{"compound": "VPdPt", "space_group": "Pmmm", "method": "DFT-r2SCAN", "lattice constant a [Å]": 2.716, "lattice constant b [Å]": 3.791, "lattice constant c [Å]": 8.299, "density [g/cm³]": 13.70, "mean distance to the nearest neighbour [Å]": 2.680}
{"compound": "K₂CaH₄", "space_group": "I4/mmm", "method": "DFT-PBEsol", "remark": "without LO-TO splitting", "top optical phonon [cm-1]": 1267}
{"compound": "Ca2SnPbAsP", "space_group": "P4mm", "method": "PET-OMat-S (machine-learned potential)", "volume [Å³/atom]": 28.0}
{"compound": "Cu2SiTe3", "space_group": "Cc", "method": "PET-MAD-S 1.6 (machine-learned potential)", "energy of formation [eV/atom]": -0.12}
{"compound": "Pt₂FeCo", "space_group": "Imm2", "method": "DFT (LDA)", "energy of formation [eV/atom]": 0.02}
{"compound": "Cu₄ZnHgGe₂S₂Se₆", "space_group": "Cm", "method": "DFT-HSE06", "calculated smallest direct gap [eV]": 0.859}
{"compound": "InAl₅As₄P₂", "space_group": "P3m1", "method": "DFT-PBEsol", "mean electron mass [m_e]": 0.39}
{"compound": "Mn₃Si₂", "space_group": "R3̄m", "method": "SCAN+rVV10", "net moment [μB/atom]": 1.04}